Y5Ag4Zn (P4/mmm) by r2SCAN => shortest Y–Zn bond length 3.10 Å, shortest Y–Ag bond length 3.13 Å
Sc<sub>2</sub>MgIr<sub>5</sub>B<sub>2</sub> (P4/mbm, no. 127) by r2SCAN => DOS at E<sub>F</sub> 0.31 per eV per atom
GdBiO<sub>3</sub> (R-3, no. 148) by r2SCAN => bismuth 6p occupation number per atom 1.4, occupied Bi 6p band centre relative to the VBM -3.56 eV, oxygen 2p occupation number per atom 4.9, occupied O 2p band centre relative to the VBM -2.27 eV
Li<sub>3</sub>CaMnN<sub>3</sub> (R-3, no. 148) by r2SCAN => modulus of elasticity in shear 71.3 GPa, Young's modulus 171 GPa, Poisson's ratio 0.20, ρ 3.04 g/cc, bulk modulus (K) 92.7 GPa, universal elastic anisotropy index 0.10
SrPo (Fm-3m) by HSE06 => calculated lowest direct bandgap 2.41 eV, calculated fundamental gap including spin–orbit effects 1.37 eV, calculated direct band gap with SOC 1.58 eV
Zr8Rh3Ag (P4/mmm) by r2SCAN => unscreened intraband plasma energy 3.43 eV, smallest eigenvalue of the unscreened plasma frequency tensor 2.14 eV, lowest plasmon frequency 12.73 eV, solar absorptance of an opaque sample 39 %, visible light transmittance of a 10 nm film 17 %, width of the energy range where the principal components of Re ε differ in sign 0.00 eV
SrLa<sub>2</sub>P<sub>2</sub>N<sub>6</sub> (P-1, no. 2) by r2SCAN shifted to the HSE06 gap => E<sub>onset</sub> (direct absorption, α = 1/μm) 3.45 eV, calculated optical absorption onset relative to E<sub>g</sub> 0.59 eV, E<sub>onset</sub> (direct absorption, α = 10/μm) 4.30 eV, direct absorption coefficient at 589 nm 0.00 per μm, ideal solar cell efficiency for a 0.5 μm thick absorber with direct absorption only 1.6 %
LaPt<sub>4</sub>Zn (Cmmm, no. 65) by r2SCAN => B<sub>0</sub> 169 GPa
SrCa6Sn3N2 (Cmmm) by r2SCAN => R(450 nm) 39 %, R(550 nm) 40 %, R(633 nm) 37 %, R(650 nm) 36 %
SrPb<sub>5</sub>Te<sub>6</sub> (C2/m, no. 12) by r2SCAN+rVV10 => average atomic basin volume of strontium from Bader analysis 20.5 Å³, average atomic basin volume of lead from Bader analysis 27.8 Å³, average atomic basin volume of tellurium from Bader analysis 42.9 Å³
K6Be8O11 (P-1) by HSE06 => calculated lowest direct bandgap 5.24 eV, calculated fundamental gap including spin–orbit effects 5.21 eV
NaLiAg2I4 (I-4) by r2SCAN+rVV10 => energy separation ΔE to the next valence band 0.00 eV
Ca2IrPt3Si4 (P-4m2) by r2SCAN => L* value 79, a* (CIELAB colour) 0.00, CIE b* 3, CIELAB chroma C* 3
NaTlTcCl<sub>6</sub> (P-31c, no. 163) by r2SCAN+rVV10 => occupied Cl 3p band centre relative to the VBM -2.29 eV
Rb2NaHfOF5 (I4mm) by r2SCAN => formation energy per atom -3.4 eV per atom
ZrIrGe (Pnma, no. 62) by r2SCAN => average atomic basin volume of zirconium from Bader analysis 13.6 Å³, average atomic basin volume of iridium from Bader analysis 21.2 Å³, average atomic basin volume of germanium from Bader analysis 15.5 Å³
C<sub>4</sub>H<sub>3</sub>KN<sub>2</sub>O<sub>4</sub> (C2/c, no. 15) by r2SCAN+rVV10 => stiffness coefficient c<sub>11</sub> 42.1 GPa, stiffness coefficient c<sub>12</sub> 16.0 GPa, stiffness coefficient c<sub>13</sub> 9.2 GPa, stiffness coefficient c<sub>22</sub> 45.4 GPa, stiffness coefficient c<sub>23</sub> 7.9 GPa, stiffness coefficient c<sub>33</sub> 19.3 GPa
Sr<sub>3</sub>Ni<sub>4</sub>Ir<sub>2</sub> (C2/m, no. 12) by r2SCAN => average atomic basin volume of strontium from Bader analysis 19.1 Å³, average atomic basin volume of nickel from Bader analysis 17.0 Å³, average atomic basin volume of iridium from Bader analysis 27.5 Å³
K<sub>5</sub>TlBr<sub>6</sub> (C2/m, no. 12) by r2SCAN+rVV10 shifted to the HSE06 gap => E<sub>onset</sub> (direct absorption, α = 1/μm) 5.08 eV, calculated optical absorption onset relative to E<sub>g</sub> 0.03 eV, E<sub>onset</sub> (direct absorption, α = 10/μm) 5.31 eV, direct absorption coefficient at 589 nm 0.00 per μm, ideal solar cell efficiency for a 0.5 μm thick absorber with direct absorption only 0.0 %
NaLa2OsO6 (P21/c) by r2SCAN shifted to the HSE06 gap => calculated optical absorption onset relative to E<sub>g</sub> 0.21 eV, E<sub>onset</sub> (direct absorption, α = 10/μm) 2.94 eV, direct absorption coefficient at 589 nm 0.00 per μm, ideal solar cell efficiency for a 0.5 μm thick absorber with direct absorption only 6.1 %
CoPtGe<sub>2</sub> (Pmc2<sub>1</sub>, no. 26) by r2SCAN => shortest Co–Ge bond length 2.34 Å, shortest Pt–Ge bond length 2.44 Å
TaRhSi (P21/m) by r2SCAN => unscreened intraband plasma energy 1.96 eV, smallest eigenvalue of the unscreened plasma frequency tensor 1.29 eV, lowest plasmon frequency 22.07 eV, solar absorptance of an opaque sample 46 %, visible light transmittance of a 10 nm film 16 %, width of the energy range where the principal components of Re ε differ in sign 0.00 eV
RbZnRhF<sub>6</sub> (Imma, no. 74) by r2SCAN => E<sub>hull</sub> 0.0 meV/atom, cohesive energy 3.83 eV per atom, ρ 4.40 g/cc
CrSeBr (P3m1) by r2SCAN+rVV10 shifted to the HSE06 gap => calculated optical absorption onset relative to E<sub>g</sub> 0.53 eV, E<sub>onset</sub> (direct absorption, α = 10/μm) 2.73 eV, direct absorption coefficient at 589 nm 0.00 per μm, ideal solar cell efficiency for a 0.5 μm thick absorber with direct absorption only 8.7 %